formula & system & functional & remark & result \\
\hline
gaseous Ru(chd)(CO)2 & name: dicarbonyl(1,3-cyclohexadiene)ruthenium & ωB97M-V//ωB97X-D3(BJ) & - & Ru 4d contribution to the orbital from which the electron is removed in vertical ionisation 61 %; C 2p contribution to the orbital from which the electron is removed in vertical ionisation 25 %; O 2p contribution to the orbital from which the electron is removed in vertical ionisation 7 %; r$_{rms}$ of the orbital vacated on vertical ionisation 1.7 Å \\
gaseous RuMe & name: methylruthenium & ωB97M-V//ωB97X-D3(BJ) & - & Ru 4d contribution to the orbital from which the electron is removed in vertical ionisation 97 %; r$_{rms}$ of the orbital vacated on vertical ionisation 1.1 Å \\
gaseous RuCpH(CO) & name: carbonyl(cyclopentadienyl)hydridoruthenium & ωB97M-V//ωB97X-D3(BJ) & - & Ru 4d contribution to the orbital from which the electron is removed in vertical ionisation 68 %; C 2p contribution to the orbital from which the electron is removed in vertical ionisation 23 %; H 1s contribution to the orbital from which the electron is removed in vertical ionisation 4 %; r$_{rms}$ of the orbital vacated on vertical ionisation 1.6 Å \\
gaseous Ru(EtCp) & name: (ethylcyclopentadienyl)ruthenium & ωB97M-V//ωB97X-D3(BJ) & - & Ru 4d contribution to the orbital from which the electron is removed in vertical ionisation 60 %; C 2p contribution to the orbital from which the electron is removed in vertical ionisation 35 %; residual weight of the vertically ionized orbital after projecting out the occupied free-atom shells 5 %; r$_{rms}$ of the orbital vacated on vertical ionisation 1.7 Å \\
gaseous Ru(PH3) & name: (phosphine)ruthenium & ωB97M-V//ωB97X-D3(BJ) & a species has a lower, rearranged form & Ru 4d contribution to the orbital from which the electron is removed in vertical ionisation 57 %; Ru 5s contribution to the orbital from which the electron is removed in vertical ionisation 34 %; P 3p contribution to the orbital from which the electron is removed in vertical ionisation 7 %; r$_{rms}$ of the orbital vacated on vertical ionisation 1.6 Å \\
gaseous RuO2H & name: hydridodioxoruthenium & ωB97M-V//ωB97X-D3(BJ) & - & Ru 4d contribution to the orbital from which the electron is removed in vertical ionisation 48 %; O 2p contribution to the orbital from which the electron is removed in vertical ionisation 24 %; Ru 5s contribution to the orbital from which the electron is removed in vertical ionisation 15 %; H 1s contribution to the orbital from which the electron is removed in vertical ionisation 9 %; r$_{rms}$ of the orbital vacated on vertical ionisation 1.4 Å \\
gaseous Ru(CO)3(tBu-dad) & name: tricarbonyl(1,4-di-tert-butyl-1,4-diazabutadiene)ruthenium & ωB97M-V//ωB97X-D3(BJ) & - & Ru 4d contribution to the orbital from which the electron is removed in vertical ionisation 37 %; C 2p contribution to the orbital from which the electron is removed in vertical ionisation 28 %; C 2s contribution to the orbital from which the electron is removed in vertical ionisation 10 %; N 2p contribution to the orbital from which the electron is removed in vertical ionisation 9 %; O 2p contribution to the orbital from which the electron is removed in vertical ionisation 7 %; residual weight of the vertically ionized orbital after projecting out the occupied free-atom shells 7 % \\
gaseous Ru(CO)4(CNMe) & name: tetracarbonyl(methyl isocyanide)ruthenium & ωB97M-V//ωB97X-D3(BJ) & - & Ru 4d contribution to the orbital from which the electron is removed in vertical ionisation 50 %; C 2p contribution to the orbital from which the electron is removed in vertical ionisation 21 %; O 2p contribution to the orbital from which the electron is removed in vertical ionisation 14 %; C 2s contribution to the orbital from which the electron is removed in vertical ionisation 9 %; residual weight of the vertically ionized orbital after projecting out the occupied free-atom shells 4 %; r$_{rms}$ of the orbital vacated on vertical ionisation 1.8 Å \\
gaseous Ru(C4H6) & name: (butadiene)ruthenium & ωB97M-V//ωB97X-D3(BJ) & - & Ru 4d contribution to the orbital from which the electron is removed in vertical ionisation 93 %; r$_{rms}$ of the orbital vacated on vertical ionisation 1.2 Å \\
gaseous RuCpEt(CO) & name: carbonyl(cyclopentadienyl)(ethyl)ruthenium & ωB97M-V//ωB97X-D3(BJ) & - & Ru 4d contribution to the orbital from which the electron is removed in vertical ionisation 77 %; C 2p contribution to the orbital from which the electron is removed in vertical ionisation 14 %; r$_{rms}$ of the orbital vacated on vertical ionisation 1.4 Å \\
gaseous Ru(EtCp)Me & name: (ethylcyclopentadienyl)(methyl)ruthenium & ωB97M-V//ωB97X-D3(BJ) & - & Ru 4d contribution to the orbital from which the electron is removed in vertical ionisation 79 %; C 2p contribution to the orbital from which the electron is removed in vertical ionisation 19 %; r$_{rms}$ of the orbital vacated on vertical ionisation 1.4 Å \\
gaseous Ru(CO)3(OH2) & name: aquatricarbonylruthenium & ωB97M-V//ωB97X-D3(BJ) & - & Ru 4d contribution to the orbital from which the electron is removed in vertical ionisation 76 %; Ru 5s contribution to the orbital from which the electron is removed in vertical ionisation 9 %; C 2p contribution to the orbital from which the electron is removed in vertical ionisation 6 %; O 2p contribution to the orbital from which the electron is removed in vertical ionisation 6 %; r$_{rms}$ of the orbital vacated on vertical ionisation 1.4 Å \\
gaseous RuF(OH) & name: fluoro(hydroxo)ruthenium & ωB97M-V//ωB97X-D3(BJ) & - & Ru 4d contribution to the orbital from which the electron is removed in vertical ionisation 47 %; Ru 5s contribution to the orbital from which the electron is removed in vertical ionisation 30 %; O 2p contribution to the orbital from which the electron is removed in vertical ionisation 11 %; F 2p contribution to the orbital from which the electron is removed in vertical ionisation 6 %; residual weight of the vertically ionized orbital after projecting out the occupied free-atom shells 5 %; r$_{rms}$ of the orbital vacated on vertical ionisation 1.4 Å \\
gaseous Ru(EtCp)Me(CO)2 & name: dicarbonyl(ethylcyclopentadienyl)(methyl)ruthenium & ωB97M-V//ωB97X-D3(BJ) & - & Ru 4d contribution to the orbital from which the electron is removed in vertical ionisation 57 %; C 2p contribution to the orbital from which the electron is removed in vertical ionisation 29 %; O 2p contribution to the orbital from which the electron is removed in vertical ionisation 9 %; r$_{rms}$ of the orbital vacated on vertical ionisation 1.8 Å \\
gaseous RuOF3 & name: trifluorooxoruthenium & ωB97M-V//ωB97X-D3(BJ) & - & Ru 4d contribution to the orbital from which the electron is removed in vertical ionisation 62 %; F 2p contribution to the orbital from which the electron is removed in vertical ionisation 32 %; r$_{rms}$ of the orbital vacated on vertical ionisation 1.3 Å \\
gaseous RuCpCl(CO)2 & name: dicarbonylchloro(cyclopentadienyl)ruthenium & ωB97M-V//ωB97X-D3(BJ) & - & Ru 4d contribution to the orbital from which the electron is removed in vertical ionisation 48 %; Cl 3p contribution to the orbital from which the electron is removed in vertical ionisation 32 %; C 2p contribution to the orbital from which the electron is removed in vertical ionisation 15 %; r$_{rms}$ of the orbital vacated on vertical ionisation 1.8 Å \\